BaCa2Zn2Sn2 in R-3m, No. 166 by r2SCAN → imaginary part of the interband dielectric function at 0.5 eV 1.8, imaginary part of the interband dielectric function at 0.75 eV 5.9, imaginary part of the interband dielectric function at 1 eV 12, imaginary part of the interband dielectric function at 1.25 eV 19, imaginary part of the interband dielectric function at 1.5 eV 17, imaginary part of the interband dielectric function at 2 eV 25
YIn2Sn in I-4m2, No. 119 by r2SCAN → imaginary part of the interband dielectric function at 0.5 eV 57, imaginary part of the interband dielectric function at 0.75 eV 34, imaginary part of the interband dielectric function at 1 eV 36, imaginary part of the interband dielectric function at 1.25 eV 37, imaginary part of the interband dielectric function at 1.5 eV 38, imaginary part of the interband dielectric function at 2 eV 47
BaRhSn2 in Cmcm, No. 63 by r2SCAN → imaginary part of the interband dielectric function at 3 eV 11, imaginary part of the interband dielectric function at 5 eV 6.8
La8P3OSe4 in R-3m by r2SCAN+rVV10 → imaginary part of the interband dielectric function at 3 eV 4.6, imaginary part of the interband dielectric function at 5 eV 6.5
Sc4NiRu2Sn in R-3m, No. 166 by r2SCAN → imaginary part of the interband dielectric function at 0.5 eV 68, imaginary part of the interband dielectric function at 0.75 eV 65, imaginary part of the interband dielectric function at 1 eV 43, imaginary part of the interband dielectric function at 1.25 eV 23, imaginary part of the interband dielectric function at 1.5 eV 15, imaginary part of the interband dielectric function at 2 eV 11
Ca2Ag2Au15 in R-3m, No. 166 by r2SCAN → imaginary part of the interband dielectric function at 3 eV 7.7, imaginary part of the interband dielectric function at 5 eV 4.9
Ag2I2Cl5 in C2/m, No. 12 by r2SCAN+rVV10 → imaginary part of the interband dielectric function at 0.5 eV 0.00, imaginary part of the interband dielectric function at 0.75 eV 0.65, imaginary part of the interband dielectric function at 1 eV 2.4, imaginary part of the interband dielectric function at 1.25 eV 1.4, imaginary part of the interband dielectric function at 1.5 eV 1.5, imaginary part of the interband dielectric function at 2 eV 3.2
ScHf2Rh4Zn in R-3m by r2SCAN → imaginary part of the interband dielectric function at 0.5 eV 45, imaginary part of the interband dielectric function at 0.75 eV 35, imaginary part of the interband dielectric function at 1 eV 33, imaginary part of the interband dielectric function at 1.25 eV 23, imaginary part of the interband dielectric function at 1.5 eV 15, imaginary part of the interband dielectric function at 2 eV 11
Sr2RhCu3Ga4 in P-4m2, No. 115 by r2SCAN → imaginary part of the interband dielectric function at 3 eV 6.0, imaginary part of the interband dielectric function at 5 eV 5.8
Y2ScZrP4 in P2/m, No. 10 by r2SCAN → imaginary part of the interband dielectric function at 0.5 eV 1.2, imaginary part of the interband dielectric function at 0.75 eV 1.8, imaginary part of the interband dielectric function at 1 eV 3.5, imaginary part of the interband dielectric function at 1.25 eV 5.9, imaginary part of the interband dielectric function at 1.5 eV 6.8, imaginary part of the interband dielectric function at 2 eV 9.0
SnRuS in P21/c, No. 14 by r2SCAN → imaginary part of the interband dielectric function at 0.5 eV 75, imaginary part of the interband dielectric function at 0.75 eV 36, imaginary part of the interband dielectric function at 1 eV 24, imaginary part of the interband dielectric function at 1.25 eV 17, imaginary part of the interband dielectric function at 1.5 eV 11, imaginary part of the interband dielectric function at 2 eV 14
V5Mn4Co in P4/mmm, No. 123 by r2SCAN → imaginary part of the interband dielectric function at 0.5 eV 67, imaginary part of the interband dielectric function at 0.75 eV 42, imaginary part of the interband dielectric function at 1 eV 33, imaginary part of the interband dielectric function at 1.25 eV 27, imaginary part of the interband dielectric function at 1.5 eV 25, imaginary part of the interband dielectric function at 2 eV 20
Y3Mg3PdCuAg in P-6, No. 174 by r2SCAN → imaginary part of the interband dielectric function at 3 eV 8.0, imaginary part of the interband dielectric function at 5 eV 4.9
Ti2MoC3 in Pnma, No. 62 by r2SCAN → imaginary part of the interband dielectric function at 0.5 eV 88, imaginary part of the interband dielectric function at 0.75 eV 48, imaginary part of the interband dielectric function at 1 eV 32, imaginary part of the interband dielectric function at 1.25 eV 19, imaginary part of the interband dielectric function at 1.5 eV 15, imaginary part of the interband dielectric function at 2 eV 12
Zr3Ir in I-42m by r2SCAN → imaginary part of the interband dielectric function at 3 eV 13, imaginary part of the interband dielectric function at 5 eV 11
Mo2Ir5Pd in Amm2 by r2SCAN → imaginary part of the interband dielectric function at 0.5 eV 133, imaginary part of the interband dielectric function at 0.75 eV 72, imaginary part of the interband dielectric function at 1 eV 51, imaginary part of the interband dielectric function at 1.25 eV 42, imaginary part of the interband dielectric function at 1.5 eV 43, imaginary part of the interband dielectric function at 2 eV 43